{"compound": "Al5GaSb5As", "space_group": "P1", "method": "DFT-r2SCAN", "electron band mass [m_e]": 0.17}
{"compound": "C6H14O5", "space_group": "C2", "system": "at 6 GPa", "method": "rVV10", "electron band mass [m_e]": 2.80}
{"compound": "C10H10F4N2Pt", "space_group": "C2/m", "method": "HISS", "electron band mass [m_e]": 1.26}
{"compound": "AgVO3", "space_group": "R-3", "method": "DFT-r2SCAN", "remark": "doubtful", "electron band mass [m_e]": 2.42}
{"compound": "rhombohedral Bi2Te3", "space_group": "R-3m", "system": "+2.4% uniaxial strain along [0001], other dimensions held", "observed": "unstrained Bi2Te3 (tetradymite, R-3m): electron mass 0.58 m_e (density-of-states)", "method": "DFT-r2SCAN", "electron band mass [m_e]": 0.13}
{"compound": "Ga3AlSe2S2", "space_group": "P3m1", "system": "+2.4% uniaxial strain along [1-100]", "method": "HSE06+D3", "electron band mass [m_e]": 0.50}
{"compound": "Al4SnGeTe2", "space_group": "I-4", "system": "+1.2% uniaxial strain along [110]", "method": "DFT-HSE06", "electron band mass [m_e]": 0.20}
{"compound": "CaC2", "space_group": "I4/mmm", "system": "+4.5% biaxial strain in the (001) plane", "method": "DFT-PBEsol", "electron band mass [m_e]": 0.45}
{"compound": "C6H3F3", "space_group": "C2/c", "system": "at 1.5 GPa", "method": "r2SCAN+D4", "electron band mass [m_e]": 2.72}
{"compound": "C7H10O5", "space_group": "P2_1", "system": "at 1.5 GPa", "method": "DFT (LDA)", "electron band mass [m_e]": 3.80}
{"compound": "SrHfPb2O6", "space_group": "P4mm", "method": "TASK", "electron band mass [m_e]": 0.25}
{"compound": "AgCNSe", "space_group": "Pnnm", "system": "+2.4% biaxial strain in the (010) plane, other dimensions held", "method": "DFT-r2SCAN", "electron band mass [m_e]": 0.48}